{"formula": "orthorhombic gallium tantalum nitride (GaTa3N6)", "sg": "Pna2_1, no. 33", "xc": "r2SCAN", "crystallographic density D_x [g/cm^3]": 9.87, "energy above the convex hull of competing phases [meV atom⁻¹]": 106, "cohesive energy [eV per atom]": 6.59}
{"formula": "PdCrSe3", "sg": "P3", "xc": "r2SCAN+rVV10", "crystallographic density D_x [g/cm^3]": 6.48, "energy above the convex hull of competing phases [meV atom⁻¹]": 33, "cohesive energy [eV per atom]": 3.82, "DOS at the Fermi level [per eV per atom]": 0.33}
{"formula": "orthorhombic manganese monosilicide", "sg": "Cmcm, no. 63", "xc": "r2SCAN", "crystallographic density D_x [g/cm^3]": 5.57, "energy above the convex hull of competing phases [meV atom⁻¹]": 132, "cohesive energy [eV per atom]": 4.15, "DOS at the Fermi level [per eV per atom]": 0.53, "experiment": "MnSi (cubic, P213): density 5.9 g/cm³"}
{"formula": "orthorhombic ZnGa2SiS6", "sg": "Pnc2, no. 30", "xc": "r2SCAN+rVV10", "crystallographic density D_x [g/cm^3]": 3.34, "energy above the convex hull of competing phases [meV atom⁻¹]": 26, "cohesive energy [eV per atom]": 3.93}